According to DFT (r2SCAN), Rb2HfBr4I2 (space group C2/m) has a mean distance from Rb to its 12 nearest neighbours of 3.945 Å.